Formula, Space group, Method, Frequency of the softest zone-centre optic mode with a machine-learning interatomic potential (negative when imaginary) [1/cm], ML-potential frequency of the top Gamma-point phonon excluding the LO shift [1/cm], "Phonon ω_min over cell-doubling q (ML potential, < 0 if imaginary) [1/cm]", "Frequency of the most unstable phonon mode with a machine-learned interatomic potential (negative, or 0 if all modes are stable) [1/cm]", Maximum phonon frequency (machine-learning potential) [1/cm], ⟨ω_ph⟩ (ML potential) [1/cm]
Ru6 Si1, Cmcm, "PET-MAD, harmonic, on a structure that the potential relaxed and DFT didn't", 14, 418, 7, 0, 468, 199
beta-Ca2SiO4, -, "a learned potential, harmonic, on a structure that the potential relaxed and DFT didn't", 102, 1011, 60, 0, 1091, 415